Calculated properties

Formula, Symmetry, System, Theory, Remark, Result
cubic zinc(II) sulfide, -, Zn-site As, r2SCAN, -, μ_As in the PAW sphere at defect charge state q = 0 0.35 μ_B
amorphous Ga-Zn oxide (Ga:Zn = 2:1), -, "O atom (bonded to 3 Ga at 1.83 to 1.95 Å), defect-free, quenched sample 6", r2SCAN, such values missed their lab check; a learned potential made the glass, ¹⁷O C_Q 5.83 MHz; electric-field-gradient (EFG) asymmetry η 0.07
reaction Ir(EtCp)(chd)(g) + 7/2 N2H4(g) → Ir(s) + C6H6(g) + 7 HCN(g) + 9 H2(g), -, "chd: 1,3-cyclohexadiene", CCSD(T) with measured sublimation enthalpies, -, enthalpy of reaction at 298 K 5.04 eV
(101) surface of α-cristobalite SiO2 with 4.9 Q³ silanols/nm², -, "band of the torsion of SH bonded to Mo (mixed with the Mo-S stretch of SH bonded to Mo; one mode per cell) at the reacting site after the step O-MoOCl3* + H2S → O-MoOCl2(SH)* + HCl (earlier: MoOCl4 binds at O-H and loses Cl as HCl), lateral cell size 1.6 nm²", PBEsol, "not checked against measurements; the product may have lower forms; less sure, as it couples to atoms that were held; rough, from few k-points", IR intensity per cell summed over both in-plane directions 29 km/mol
platinum (Pt), "Fm-3m, No. 225", "step along [011] on the (100) surface, no reconstruction, monolayer-high", RPBE on rescaled PBEsol geometries, not checked against measurements; not converged with the slab's thickness or the k-mesh; the unreconstructed terrace may be unstable against steps; fitted to a few narrow terraces, A in the step energy per length β(w) = β0 + A/w² (w = terrace width) 625 meV Å
SiH2(NHtBu)2 adsorbed on bare GaN(10-10), -, "molecular adsorption, coverage 0.55 nm⁻²", r²SCAN+rVV10, "partly dissociated, with a bond stretched by over 18%", shortest bond from adsorbate N to surface Ga 1.95 Å; shortest bond from adsorbate Si to surface N 1.77 Å; largest Δr(Si–N) upon adsorption 0.380 Å; largest Δr(C–N) upon adsorption 0.048 Å; largest Δr(Si–H) upon adsorption -0.012 Å
cleavage by aqueous HCl of the Zr–N bond in a Zr(OH)3-NH2 cluster modeling the oxidized surface of zirconium nitride, -, "via initial addition of the incoming ligand to the metal, 1 M etchant as a preformed complex, 3 added explicit waters", r²SCAN-D4/SMD//B3LYP-D4, "this method missed its lab check; the change with temperature is unreliable; the metal has fewer neighbors than in many solids, so may react far more easily than its film; the metal may hold too few waters; ωB97M-V's barriers on metals are below measured ones", log10 of the reaction rate per bond in 1/s from the Eyring equation at 80 °C with the preassociated etchant complex at 1 M 5.3
single aluminum vacancy near the interface of fully strained Al0.5Ga0.5N on (0001)-oriented GaN, -, "GaN (000-1) N-face against Al0.5Ga0.5N, interface 2, 6.0 Å into Al0.5Ga0.5N, site bonded to 4 N", TASK, one site in one model; the defect moves or rebonds away from this site; not converged with the cell's size; a broken-symmetry spin state; the same calculation in HSE06 missed its lab check, "effective correlation energy U (negative for negative-U behavior), charge state +2 -0.73 eV"
BiSbTe3, "P2/m, No. 10", "Bi-site P, chemically ordered alloy", r²SCAN+rVV10, -, "shortest P–Te separation, defect charge 0 2.63 Å; magnitude of the P displacement from its lattice site for defect charge 0 0.11 Å"
amorphous GeSe2, -, "reaction Se-Se + HBr → Se-Br + H-Se of one molecule with one Se-Se bond, at one 2.36 Å bond picked as typical, with the attacked Se bonded to 1 Ge and 1 Se, and the leaving Se to 1 Se and 1 Ge at an angle of 101° to the bond", PBE0-D3(BJ) on r²SCAN+rVV10 geometries, not checked against measurements; a learned potential made the glass, energy of the pre-reaction complex relative to the gas-phase molecule and the bare glass -0.29 eV
niobium mononitride (NbN), "P-6m2, No. 187", Sb interstitial, RPBE on r²SCAN geometries, not checked against measurements; it pushes an atom of N off its site, solution energy of Sb relative to bulk Sb 12.69 eV
(10-10)-oriented AlN whose outermost Al atoms each carry one NH2 and whose outermost N atoms each carry one H, -, "Hf atom (bonded to 4 N, and to N of the surface) of intact adsorbed Hf(NMe2)4, coverage 1.08 × 10¹⁴ cm⁻²", r²SCAN ΔSCF on r²SCAN+rVV10 geometries, not checked against measurements; less sure for a transition metal in a compound, Hf 4f7/2 binding energy shift relative to Hf bonded to 4 N in gas-phase Hf(NMe2)4 -1.25 eV; initial-state Hf 4f7/2 binding-energy shift with respect to Hf bonded to 4 N in the gas-phase Hf(NMe2)4 molecule -0.37 eV; final-state relaxation contribution to the Hf 4f7/2 XPS shift relative to Hf bonded to 4 N in the gas-phase Hf(NMe2)4 molecule -0.88 eV
CF4(a) → CF3(a) + F(a) on the Rh(100) facet, -, -, harmonic transition-state theory on RPBE//rev-vdW-DF2, the program warned about an electronic state, "log10 of the forward rate coefficient in s⁻¹ at 200 °C -5.8; log10 of the forward rate coefficient in s⁻¹ at 300 °C -2.4; log10 of the forward rate coefficient in s⁻¹ at 400 °C 0.0; log10 kb (s⁻¹ per site, unit coverages) at 300 °C -2.1; log₁₀ of the surface reaction probability per collision from the gas phase at 300 °C -17.9"
initially clean asymmetric-dimer Si(100)-p(2×2) with Cl added to a coverage of 10.2 × 10¹⁴ atoms/cm², -, "recoil ejection of Si from the surface, kick along the outward normal to the Si atom and not to its ligands, which has 1 Si-Si and 3 Si-Cl bonds to the surface or its ligands and lies 1.03 Å below the highest atom, 1.18 nm² cell at 0 K, one trajectory after a recoil of 4.316 eV, the departing fragment being the kicked atoms with any ligands that hung on them, less any that have broken away", r²SCAN molecular dynamics, -, vertical rise of the escaping fragment at 50.89 fs 0.52 Å
the reactant complex of the gas-phase reaction Mo(N(CH3)2)4 + C6H5OH → Mo(OC6H5)(N(CH3)2)3 + HN(CH3)2, -, "singlet; second reactant: a molecular model of a phenolic hydroxyl; surface modeled: an oxidised carbon mask, or a resist", r²SCAN-D4//ωB97X-D3(BJ), not checked against measurements, H − H(separated reactants) at 298 K -34.9 kJ mol⁻¹
Ti_ad on free-standing 1L 2H-MoS2 at ε_biax = −2%, -, -, r²SCAN+rVV10, -, q at EF = E_VBM + Eg/2 1 e
titanium diboride (TiB2), "P6/mmm, No. 191", "Ti-site Bi, rich limits from the elemental reference phases or the onset of spontaneous vacancy formation, neglecting secondary compound phases", optB86b-vdW on r²SCAN geometries, not checked against measurements; may not be converged with the cell's size, "defect formation energy of dissolved Bi, Ti-rich chemical potentials, bulk Bi reference 10.51 eV; defect formation energy of dissolved Bi, B-rich chemical potentials, bulk Bi reference 7.22 eV"
"As_Se-substituted γ-InSe (R3m) at an As fraction of 6.25% on the Se site, 1.1×10²¹ cm⁻³", -, "bulk van der Waals crystal, ordered neutral dopants on the site next to 3 In in the layer's lower half along z, lattice fixed at undoped-host r2SCAN+rVV10 values, 3m site, without spin-orbit coupling", TASK on r²SCAN+rVV10 geometries, "not checked against measurements; another form is close in energy, and other methods may prefer it", "Fermi level depth below the valence band maximum (undoped host, rigid-band approximation, same hole concentration) 0.483 eV; rigid-band DOS at EF of the host at the same p-type carrier concentration 3.9e+21 per eV per cm³"
reaction SiH3N(CH3)2* → N(CH3)2* + SiH3* on Si-terminated IrSi(011) (axes b < a < c) precovered with 7.6 Cl per nm², -, simulation cell of 1.57 nm² in the surface plane, harmonic transition-state theory on r²SCAN+rVV10//rev-vdW-DF2, "the same calculation in rev-vdW-DF2 missed its lab check on clean surfaces' barriers; it may split as it lands; the layer rearranges into a higher form than its reference, and a lower one may exist; may be too fast, as any rise to the separated fragments isn't counted", log10 of the forward rate coefficient in s⁻¹ at 200 °C -10.7; log10 of the forward rate coefficient in s⁻¹ at 300 °C -7.1; log10 of the forward rate coefficient in s⁻¹ at 400 °C -4.6
"hydroxylated monoclinic ZrO2(001), with 7.5 bridging OH per nm²", -, "gain peak (mostly the O-H stretch of hydrogen-bonded OH bonded to two Zr) in the infrared difference spectrum (after less before, reacting groups only, field normal to the surface, 20 cm-1 line width) of the step O-H* + HfCl4 → O-HfCl3* + HCl, 1.1 nm² cell", r²SCAN+rVV10, not checked against measurements; the product may have lower forms, infrared intensity per cell of a single line as high as the gain peak 2.1 km/mol
bare Mo(110) substrate, -, "ordered monolayer of the phosphonic acid C6H2F5O3P (R-PO(OH)2 → RPO3H* + ½ H2, R = pentafluorophenyl), surface density 4.09 molecules per nm², 2 in each cell", r²SCAN+rVV10 on rev-vdW-DF2 geometries, not checked against measurements, "per-molecule reaction energy ΔEr (from the uncoated surface and gaseous reactant, ΔEr < 0 favorable) -3.49 eV; work function Φ of the uncoated substrate 4.77 eV"
low-density a-InGaZnO4 (ρ = 4.75 g/cm³), -, "O atom (neighbours Zn at 1.91 Å (which has 4 O), In at 2.07 Å (4 O), In at 2.20 Å (5 O); 2.87 Å from the defect) at an O vacancy (charge 0; the missing O was bonded to 3 In; nearest metals In at 1.8 Å, In at 1.9 Å, In at 2.3 Å, Ga at 3.2 Å and Zn at 3.6 Å)", r²SCAN with half a core hole, such values missed their lab check; a learned potential made the glass, O K-edge absorption onset shift relative to the same atom without the defect -0.79 eV; E_centroid(with defect) − E_centroid(without defect) for the same atom's O K-edge absorption -0.17 eV
amorphous In-Ga oxide (In:Ga = 3:1), -, "In atom (with a share of the trapped electrons; neighbours O at 2.13, 2.16, 2.22 and 2.23 Å; nearest metal Ga at 2.68 Å; 1.6 Å from the defect) at an O vacancy (charge 0; the missing O was bonded to 2 In and 1 Ga; nearest metals In at 1.6 Å, Ga at 1.6 Å, In at 2.3 Å, In at 3.2 Å and Ga at 3.5 Å)", r²SCAN ΔSCF, not checked against measurements; a learned potential made the glass, ΔBE(In 3d) relative to the In mean in the defect-free film 0.16 eV
α-aluminium oxide, "R-3c, No. 167", "Al-site Zn adjacent to O-site N, charge -1, spin 1/2, about C1 symmetry, nucleus: N with 3 Al at 1.86 to 1.94 Å and 1 Zn at 2.20 Å, part of the defect and with the most spin", HSE06, -, atomic p spin population ρp (PAW sphere) 0.513 electrons